First-principles data

Q: What does MACE-MPA-0 (machine-learned potential) give for Li2SiWO6 [R-3] (R-3 order with 0% unlike pairs)?
A: The ΔE vs. R3 order is 152.6 meV/atom.